Simulation summary

According to r²SCAN, AlSbO4 [I4_1md, No. 109] has a mean Al Bader volume of 3.3 Å^3, a mean Sb Bader volume of 8.7 Å^3 and a mean O Bader volume of 12.3 Å^3.
At the r²SCAN level, Zn3AsP [P21/m] shows a mean Zn Bader volume of 14.8 Å^3, a mean As Bader volume of 27.1 Å^3 and a mean P Bader volume of 25.2 Å^3.
At the r2SCAN+U level, Sr2La6Cu3TiO16 [Cmmm, No. 65] shows a mean Sr Bader volume of 16.6 Å^3, a mean La Bader volume of 18.0 Å^3, a mean Cu Bader volume of 8.3 Å^3, a mean Ti Bader volume of 6.5 Å^3 and a mean O Bader volume of 13.0 Å^3.
According to r2SCAN+U, A-site-ordered perovskite LaCu3Fe4O12 has a mean La Bader volume of 15.9 Å^3, a mean Cu Bader volume of 9.0 Å^3, a mean Fe Bader volume of 7.3 Å^3 and a mean O Bader volume of 11.0 Å^3.
At the r2SCAN+U level, Cs9Fe2O8 [C2/c] shows a mean Cs Bader volume of 35.6 Å^3, a mean Fe Bader volume of 9.7 Å^3 and a mean O Bader volume of 18.1 Å^3.
At the r²SCAN level, LiOsF6 [R-3] shows a mean Li Bader volume of 3.0 Å^3, a mean Os Bader volume of 10.4 Å^3 and a mean F Bader volume of 14.4 Å^3.
At the r²SCAN level, Ti(AsO4)F [C2/c, No. 15] shows a mean Ti Bader volume of 6.8 Å^3, a mean As Bader volume of 7.5 Å^3, a mean O Bader volume of 15.4 Å^3 and a mean F Bader volume of 13.8 Å^3.
At the r²SCAN level, Dy2InGe2 [P4/mbm, No. 127] shows a mean Dy Bader volume of 17.9 Å^3, a mean In Bader volume of 26.7 Å^3 and a mean Ge Bader volume of 25.0 Å^3.
At the r²SCAN level, Ag4Al7 [Cm] shows a mean Ag Bader volume of 20.5 Å^3 and a mean Al Bader volume of 14.2 Å^3.
At the r²SCAN level, HfTi2C [Cmmm] shows a mean Hf Bader volume of 19.9 Å^3, a mean Ti Bader volume of 14.2 Å^3 and a mean C Bader volume of 14.2 Å^3.
At the r²SCAN level, LaTa2Ru3 [P4/mmm] shows a mean La Bader volume of 21.2 Å^3, a mean Ta Bader volume of 13.2 Å^3 and a mean Ru Bader volume of 20.0 Å^3.
According to r²SCAN, Ba3Al2Sn3 [Cmcm, No. 63] has a mean Ba Bader volume of 31.1 Å^3, a mean Al Bader volume of 20.3 Å^3 and a mean Sn Bader volume of 43.7 Å^3.
According to r²SCAN, ScHf2ZrP4 [P2/m] has a mean Sc Bader volume of 10.4 Å^3, a mean Hf Bader volume of 13.2 Å^3, a mean Zr Bader volume of 13.6 Å^3 and a mean P Bader volume of 23.8 Å^3.
According to r2SCAN+U, NiAl2TeO6 [C2/c, No. 15] has a mean Ni Bader volume of 9.1 Å^3, a mean Al Bader volume of 3.6 Å^3, a mean Te Bader volume of 14.3 Å^3 and a mean O Bader volume of 13.9 Å^3.
At the r²SCAN level, ordered Sr1.5Ca0.5Pt [C2/m, No. 12] shows a mean Sr Bader volume of 29.2 Å^3, a mean Ca Bader volume of 16.2 Å^3 and a mean Pt Bader volume of 51.9 Å^3.
At the r²SCAN level, MgHfRhIn [P4mm] shows a mean Mg Bader volume of 6.2 Å^3, a mean Hf Bader volume of 15.0 Å^3, a mean Rh Bader volume of 25.7 Å^3 and a mean In Bader volume of 28.6 Å^3.
According to r²SCAN, RhTi3Te6 [R-3, No. 148] has a mean Rh Bader volume of 17.8 Å^3, a mean Ti Bader volume of 11.1 Å^3 and a mean Te Bader volume of 32.2 Å^3.
According to r2SCAN+rVV10, YScC [C2/m, No. 12] has a mean Y Bader volume of 19.9 Å^3, a mean Sc Bader volume of 17.5 Å^3 and a mean C Bader volume of 20.4 Å^3.
At the r²SCAN level, Co4Al [I4/m, No. 87] shows a mean Co Bader volume of 12.8 Å^3 and a mean Al Bader volume of 5.6 Å^3.
At the r2SCAN+rVV10 level, MgAl2I8 [C2/m, No. 12] shows a mean Mg Bader volume of 6.6 Å^3, a mean Al Bader volume of 6.8 Å^3 and a mean I Bader volume of 51.3 Å^3.
At the r2SCAN+rVV10 level, C20H22AuF6N2O6Sb [P-1, No. 2] shows a mean N Bader volume of 17.6 Å^3, a mean H Bader volume of 6.1 Å^3, a mean Au Bader volume of 26.3 Å^3, a mean Sb Bader volume of 8.2 Å^3, a mean C Bader volume of 9.4 Å^3 and a mean O Bader volume of 14.5 Å^3.
At the r²SCAN level, Y6P3TeS2 [C2/m, No. 12] shows a mean Y Bader volume of 15.5 Å^3, a mean P Bader volume of 30.7 Å^3, a mean Te Bader volume of 37.0 Å^3 and a mean S Bader volume of 29.7 Å^3.
According to r²SCAN, ScAl2F9 [P-3m1, No. 164] has a mean Sc Bader volume of 8.0 Å^3, a mean Al Bader volume of 3.0 Å^3 and a mean F Bader volume of 14.9 Å^3.
At the r2SCAN+rVV10 level, Si3Cl8 [F-43c] shows a mean Si Bader volume of 9.6 Å^3 and a mean Cl Bader volume of 33.9 Å^3.
According to r2SCAN+rVV10, BiInSe2 [C2/m, No. 12] has a mean Bi Bader volume of 38.6 Å^3, a mean In Bader volume of 16.8 Å^3 and a mean Se Bader volume of 32.6 Å^3.
At the r2SCAN+U+rVV10 level, CdI2-type TiCl2 shows a mean Ti Bader volume of 11.7 Å^3 and a mean Cl Bader volume of 28.6 Å^3.
According to r2SCAN+U, MnGe2F6 [P21/c] has a mean Mn Bader volume of 10.2 Å^3, a mean Ge Bader volume of 20.8 Å^3 and a mean F Bader volume of 16.1 Å^3.
According to r2SCAN+rVV10, BaSrOTe [Cmcm] has a mean Ba Bader volume of 29.7 Å^3, a mean Sr Bader volume of 19.1 Å^3, a mean O Bader volume of 19.6 Å^3 and a mean Te Bader volume of 53.1 Å^3.
At the r²SCAN level, MnRuRhGa [F-43m, No. 216] shows a mean Mn Bader volume of 9.8 Å^3, a mean Ru Bader volume of 16.4 Å^3, a mean Rh Bader volume of 16.4 Å^3 and a mean Ga Bader volume of 11.1 Å^3.
At the r²SCAN level, PrPt3B [P4mm, No. 99] shows a mean Pr Bader volume of 17.2 Å^3, a mean Pt Bader volume of 19.6 Å^3 and a mean B Bader volume of 7.0 Å^3.
At the r2SCAN+U+rVV10 level, Tl2BaMnCl6 [P2_1/c, No. 14] shows a mean Tl Bader volume of 31.2 Å^3, a mean Ba Bader volume of 26.8 Å^3, a mean Mn Bader volume of 11.3 Å^3 and a mean Cl Bader volume of 32.0 Å^3.
According to r²SCAN, Ba2CaO3 [P-3m1, No. 164] has a mean Ba Bader volume of 23.7 Å^3, a mean Ca Bader volume of 12.9 Å^3 and a mean O Bader volume of 17.1 Å^3.